First-principles data

- Mg2CdHgTe4 (P3m1), (11-20) surface, 9.2 Å film: PET-OMAD-S (machine-learned potential) E_surf 0.24 J/m²
- TiPt2Zn2 (C2/m), (001) surface, 13.3 Å film: PET-OMat-S (machine-learned potential) E_surf 1.29 J/m²
- orthorhombic Pt3Si, (100)-oriented surface, 13.8-Å-thick slab: r2SCAN+rVV10 (remark: doubtful: it includes the strain energy of another functional's geometry) E_surf 2.12 J/m²
- tetragonal Pb5SSe3Te (I4mm), (100)-oriented surface, 4.3-Å-thick slab: HSE E_surf 0.15 J/m²
- hexagonal ScLuLa2O6 (P-6m2), (11-20)-oriented surface, 5.6-Å-thick slab: GGA-PBEsol E_surf 1.07 J/m²
- tetragonal Pt5Y4Ca (P4/mmm), (101)-oriented surface, 10.2-Å-thick slab: HSE (remark: doubtful: it includes the strain energy of another functional's geometry) E_surf 1.47 J/m²
- monoclinic Cu2Au4Sr3 (C2/m), (110)-oriented surface, 8.3-Å-thick slab: PET-OMat-S (machine-learned potential) E_surf 0.66 J/m²
- LaPtAuSi2 (P4/nmm), (100) surface, 6.5 Å film: SCAN+rVV10 (remark: doubtful: it includes the strain energy of another functional's geometry) E_surf 1.61 J/m²